Nb<sub>2</sub>Mo<sub>3</sub> in P4/mmm, (110) surface, 6.7 Å film
functional: r²SCAN+SOC
density of states within about 0.2 eV of the Fermi level: 1.096 states/eV per atom

Ag<sub>3</sub>CuAl<sub>2</sub> in P4mm, (110) surface, 6.4 Å film
functional: DFT (r2SCAN)
density of states within about 0.2 eV of the Fermi level: 0.331 states/eV per atom

LuLaO<sub>2</sub> in R-3m, (11-20) surface, 8.4 Å film
functional: hybrid DFT (HSE06)
density of states within about 0.2 eV of the Fermi level: 0.350 states/eV per atom

V<sub>5</sub>Mo<sub>2</sub> in C2/m
functional: r²SCAN+SOC
density of states within about 0.2 eV of the Fermi level: 1.147 states/eV per atom

ZrV<sub>3</sub>C<sub>4</sub> in R-3m, (11-20) surface, 7.5 Å film
functional: HSE12s
density of states within about 0.2 eV of the Fermi level: 0.334 states/eV per atom

ScSbTe in Pnma, (010) surface, 4.0 Å film
functional: optPBE-vdW
density of states within about 0.2 eV of the Fermi level: 1.057 states/eV per atom

LaTa<sub>2</sub>Ru<sub>3</sub> in P4/mmm, (110) surface, 8.9 Å film
functional: hybrid DFT (HSE06)
density of states within about 0.2 eV of the Fermi level: 0.710 states/eV per atom

Ta3Al2 in P4/mbm
functional: DFT (r2SCAN)
density of states within about 0.2 eV of the Fermi level: 0.281 states/eV per atom

TiCu<sub>2</sub> in P6<sub>3</sub>/mmc, (10-10) surface, 12.5 Å film
functional: HSE12
density of states within about 0.2 eV of the Fermi level: 0.334 states/eV per atom
spin polarisation near the Fermi level: -8.87 %
largest spin moment on one atom: 1.591 μB

Pt<sub>3</sub>Pd in P6<sub>3</sub>/mmc, (0001) surface, 9.3 Å film
functional: r²SCAN+D3(BJ)-ATM
remark: doubtful
density of states within about 0.2 eV of the Fermi level: 1.681 states/eV per atom

RhCo<sub>8</sub> in I4/mmm, (100) surface, 3.7 Å film
functional: PBEsol+SOC
density of states within about 0.2 eV of the Fermi level: 1.518 states/eV per atom
largest spin moment on one atom: 1.886 μB
largest orbital moment on one atom, in size: 0.122 μB

CaAl4 in I4/mmm, (100) surface, 8.6 Å film
functional: PBEsol+D4
remark: doubtful
density of states within about 0.2 eV of the Fermi level: 0.368 states/eV per atom